## cubic CoMg in Fd-3m, neutral N interstitial defect, 24-atom supercell
LDA results
density of states within about 0.4 eV of the Fermi level: 1.042 states/eV per atom
spin polarisation near the Fermi level: -46.25 %
largest spin moment on one atom: 1.390 μB